B2Co2Mg (I4/mmm) was studied in DFT (PBEsol), where its density of states within about 0.2 eV of the Fermi energy equals 0.290 states/eV per atom, its VRH shear modulus G equals 114.9 GPa, its modulus of elasticity (Hill average) equals 288.8 GPa, its elastic stiffness constant C11 equals 317.4 GPa, its elastic stiffness constant C12 equals 156.8 GPa and its elastic stiffness constant C13 equals 126.7 GPa.